Calculated properties

| Crystal | Space group | Functional | Result |
|---|---|---|---|
| Fe₄Rh₅Zn | P4/mmm | MACE-MPA-0 (machine-learned potential) | ΔHf -0.13 eV/atom |
| CrRu3Al2 | Cmmm | SevenNet-0 (machine-learned potential) | cell volume per atom 13.3 Å3/atom |
| BaPdO₃ | P6₃/mmc | HSE06 | a-axis lattice constant 5.705 Å; c lattice constant 5.244 Å; volumetric mass density 6.555 g cm⁻³; mean nearest-neighbour distance 2.166 Å |
| Zn₅CdGeO₈ | Immm | HSE06 | volumetric mass density 6.521 g cm⁻³; mean nearest-neighbour distance 2.036 Å; a-axis lattice constant 6.032 Å; b 6.228 Å; c lattice constant 8.676 Å; average distance from the Ge site to its 6 nearest neighbors 1.910 Å |